DFT results

Calculations on a struck In lattice atom in ordered In₀.₅Ga₀.₅As (CuAu-ordered zinc-blende lattice, recoiling atom coordinated by 4 As, 144-atom supercell at 0 K, launched along [-0.48 -0.73 1] (14° from the nearest bonded neighbour), 0.6 Å impact parameter on the As atom 2.5 Å ahead) with r²SCAN molecular dynamics yield a farthest excursion of the struck atom (after a recoil of 6.91 eV) of 1.47 Å, a farthest excursion of the struck atom (after a recoil of 8.29 eV) of 1.73 Å, a farthest excursion of the struck atom (after a recoil of 9.95 eV) of 1.91 Å, a farthest excursion of the struck atom (after a recoil of 10.9 eV) of 1.99 Å and a farthest excursion of the struck atom (after a recoil of 11.9 eV) of 2.08 Å.

Calculations on a recoiling O atom in InGaZnO4 (layered, Ga/Zn-ordered structure, axes b < a < c, bonded to 2 Ga and 2 Zn, 182-atom cell at 0 K, kicked along [0.08 1 0.03], 40° from pointing at a bonded neighbour, on a line that passes 0.6 Å from the O atom 3.2 Å ahead) with r²SCAN molecular dynamics yield a farthest excursion of the struck atom (after a recoil of 11.9 eV) of 2.20 Å and a farthest excursion of the struck atom (after a recoil of 14.3 eV) of 2.33 Å.

Calculations on a struck As lattice atom in cubic AlAs (F4̄3m, #216) (PKA coordinated by 4 Al, 144-atom supercell, 0 K, recoil direction [0.32 -0.48 1], 26° from the direction to a bonded neighbor, impact parameter 1.1 Å with the Al atom 2.2 Å ahead) with r²SCAN molecular dynamics yield a farthest excursion of the struck atom (after a recoil of 6.91 eV) of 1.31 Å, a farthest excursion of the struck atom (after a recoil of 8.29 eV) of 1.50 Å, a farthest excursion of the struck atom (after a recoil of 9.95 eV) of 1.74 Å, a farthest excursion of the struck atom (after a recoil of 11.9 eV) of 2.15 Å, a farthest excursion of the struck atom (after a recoil of 14.3 eV) of 3.01 Å and a farthest excursion of the struck atom (after a recoil of 17.2 eV) of 3.62 Å.

With r²SCAN molecular dynamics, we obtain for a struck Sb lattice atom in cubic GaSb (F4̄3m, #216) (4-fold coordinated by Ga, 144 atoms in the cell, 0 K, knock-on direction ≈3° from [1̄1̄1̄] and 3° from an outward bond vector, Ga atom 2.6 Å ahead and 0.1 Å off that line) a farthest excursion of the struck atom (after a recoil of 6.91 eV) of 1.64 Å, a farthest excursion of the struck atom (after a recoil of 7.57 eV) of 0.98 Å and a farthest excursion of the struck atom (after a recoil of 8.29 eV) of 1.01 Å.